Calculated properties

## V_O + N near the interface of a-Al2O3 on a-InGa3Zn2O8, 0.8 Å into the a-InGa3Zn2O8 from interface 2
HSE results
remark: one site in one model
total spin magnetic moment (q = -1): 0.00 Bohr magnetons
shortest bond length of the N atom, to Al, charge state -1: 1.83 Å
atomic charge of N in the intrinsic atomic orbital basis, charge state -1: -0.99 e

## an O vacancy with added N near the interface of amorphous HfO2 on amorphous InGaZn4O7, 0.9 Å into the amorphous InGaZn4O7 from interface 2
HSE results
remark: one site in one model
total spin magnetic moment (q = 0): 1 Bohr magnetons
shortest bond length of the N atom, to Zn, charge state 0: 1.929 Å
atomic charge of N in the intrinsic atomic orbital basis, charge state 0: -0.96 e
Hirshfeld spin on the main spin-bearing atom, N, q = 0: 0.72 Bohr magnetons